r2SCAN+rVV10 predicts that tetragonal barium zirconium oxide Ba$_{4}$Zr$_{3}$O$_{10}$ (space group I4/mmm) has a formation energy of -3.6 eV per atom. HSE06 gives orthorhombic magnesium aluminum hydride MgAlH$_{5}$ (space group C222$_{1}$) a formation energy of -0.1 eV per atom. r2SCAN gives Pb16Zr15WO48 (space group P1) a formation energy of -2.6 eV per atom. HSEsol gives orthorhombic HZO (space group Cmmm) a formation energy of -3.7 eV per atom. r2SCAN gives monoclinic barium palladium selenide BaPd$_{2}$Se$_{4}$ (space group P2$_{1}$/m) a formation energy of -0.9 eV per atom. r2SCAN+U predicts that Li2FeAlO4 (space group C2221) has a formation energy of -2.5 eV per atom. r2SCAN gives Sc2IrO6 (space group P42/mnm) a formation energy of -2.4 eV per atom. r2SCAN predicts that orthorhombic SrMgPt intermetallic (space group Pnma) has a formation energy of -0.8 eV per atom.